Calculated properties

Compound & Space group & Functional & Remark & Heat of formation [eV atom⁻¹] & expt. \\
\hline
TaSnTe4 & P3m1, #156 & PBE+D3(BJ) & - & -0.14 & - \\
Na2La2Si3O10 & I4/mmm & GGA-PBEsol & - & -2.82 & - \\
TlNiSb2 & P-4m2, #115 & vdW-DF-cx & - & 0.26 & - \\
W2PtNi & Pmmm, #47 & PET-OMat-S (machine-learned potential) & - & -0.06 & - \\
Fe2Tl2F7 & Imma & PBE+U & - & -2.44 & - \\
ordered Ba0.5Sr0.5HfO3 & Imm2, #44 & GGA-PBEsol & - & -3.51 & - \\
Pb2TiZrO6 & Pmm2 & GGA-PBE & doubtful: it includes the strain energy of another functional's geometry & -2.37 & - \\
ordered Al0.5InGa0.5AsBi & Pmm2, #25 & PBEsol+D3(BJ) & doubtful: it includes the strain energy of another functional's geometry & 0.01 & - \\
Hf3ZrC3O & Pmmm & GGA-PBE & - & -1.44 & - \\
PbGeI4 & C2/m & GGA-PBE & - & -0.43 & - \\
LaIn3 & Pm-3m, #221 & SCAN & doubtful: it includes the strain energy of another functional's geometry & -0.63 & formation enthalpy -49.94 kcal/mol (AuCu3 type, 298 K, DTA) \\
HfV3O8 & Pm, #6 & LAK & doubtful: it includes the strain energy of another functional's geometry & -2.92 & - \\
CoFePtNi9 & P4mm, #99 & MACE-MPA-0 (machine-learned potential) & - & -0.04 & - \\
ScZn2 & I41/amd, #141 & GGA-PBE & - & -0.24 & - \\
MgLu2Se4 & Fd-3m, #227 & AM05 & - & -1.65 & - \\
AuCu3OS & R3m & MACE-MPA-0 (machine-learned potential) & doubtful: it relaxed to a cell whose proportions differ from the given one's by over 8% & -0.22 & - \\
MgZnGeSe4 & C2/m, #12 & SevenNet-0 (machine-learned potential) & - & -0.49 & - \\
YSc2Al2N5 & R3m, #160 & rSCAN & doubtful: it includes the strain energy of another functional's geometry & -1.74 & - \\
MoGeNi & I4mm, #107 & optB86b-vdW & - & 0.02 & - \\
HfMoO5 & Amm2, #38 & GGA-PBE & - & -2.45 & - \\
Lu2ZrN2S2 & P-6m2, #187 & vdW-DF-cx & doubtful: it includes the strain energy of another functional's geometry & -1.75 & - \\
Lu3InN4 & C2/c, #15 & GGA-PBEsol & doubtful & -1.39 & - \\
CoPt2Fe & R-3m, #166 & SCAN & doubtful: it includes the strain energy of another functional's geometry & -0.22 & - \\
Ge2BiSb3Se8 & Cm, #8 & SevenNet-0 (machine-learned potential) & doubtful: it includes the strain energy of another functional's geometry & -0.05 & - \\
ordered CuIn0.75Ga0.25O2 & C2/m, #12 & GGA-PBE & doubtful: it includes the strain energy of another functional's geometry & -1.10 & - \\
ZrWN & P3m1, #156 & SCAN & - & -0.67 & - \\
ordered Ti0.25Zr0.75SeTe & P3m1, #156 & rVV10 & doubtful: it includes the strain energy of another functional's geometry & -0.98 & - \\
ordered PdGe0.25Si0.75 & Pm, #6 & GGA-PBE & - & -0.51 & - \\
Gd3Co11Si4 & P6/mmm & PBE+U & - & -0.44 & - \\
Mn2CoF9 & P-3m1 & PBE+U & - & -2.53 & - \\
CoPtNiAl3 & Amm2, #38 & r2SCAN meta-GGA & - & -0.76 & - \\
SnSiO4 & I41md & SevenNet-0+D3(BJ) (machine-learned potential) & - & -2.14 & - \\